DFT results

* InP (F-43m, cubic), As solute atom at an P lattice site, coherent TB on (111),, rotational twin, defect charge q = 0: r2SCAN meta-GGA Bader charge of As at the site nearest the fault plane -0.87 e, distance between arsenic and its closest atom, for As on the site nearest the fault plane 2.619 Å, arsenic Bader net charge away from the fault (bulk-like site) -0.87 e, nearest-neighbor distance of As far from the fault 2.619 Å, relaxation volume far from the fault 5.1 Å3
* GaAs (F-43m, cubic), As_Ga at the ISF on the (111) plane, charge state 0: r²SCAN (VASP) Bader charge of As at the site nearest the fault plane 0.2 e, closest As–As contact distance (site nearest the fault plane) 2.604 Å, As off-site displacement (site nearest the fault plane) 0.02 Å, arsenic Bader net charge away from the fault (bulk-like site) 0.2 e, closest As–As contact distance (site distant from the fault plane) 2.596 Å, As off-site displacement (far from the fault plane) 0.00 Å